Calculated properties

| crystal | functional | Nb-O distance (new bond in the first product) [Å] | Nb-O Mayer bond order (new bond in the first product) | Hirshfeld charge on the Nb in the first product [e] | H-F distance (new bond in the second product) [Å] | H-F Mayer bond order (new bond in the second product) |
|---|---|---|---|---|---|---|
| the gas-phase protolysis Nb(OH)2F3 + H2O → Nb(OH)3F2 + HF | ωB97X-D3(BJ) | 1.89 | 1.04 | 1.06 | 0.93 | 0.97 |